{"formula": "isolated slab with 6 metal-atom layers built from bulk ferroelectric Pca21 ZrO₂ in the (001) orientation", "case": "polar axis [001], substitutions of 2 Cl for one O, 1 per side per 27 Å², surfaces named by the polarization before relaxation", "xc": "r²SCAN+rVV10", "remark": "not checked against measurements; the film left that phase as it relaxed, and what it became depends on the search; rough, as the bare film leaves this phase", "energy change from the bare film (per O replaced by 2 Cl, taking up HCl and giving off H2O, negative if favorable) [eV]": -1.050}
{"formula": "a free-standing (011) film of 8 cation layers cut from polar orthorhombic (Pca21) Hf0.5Zr0.5O2", "case": "polar axis c, Hf and Zr in alternate planes, 1×2 cell, with 1 × (O²⁻ added on the positive face and O²⁻ taken off on the negative face) per 75 Å² cell", "xc": "r²SCAN+rVV10", "remark": "not checked against measurements; the bare film is only metastable", "energy change from the bare film (per pair of charges put on the faces, negative if favorable) [eV]": -1.468, "change in ionisation energy from the bare film (from the bulk band edge, mean of both faces) [eV]": 0.20}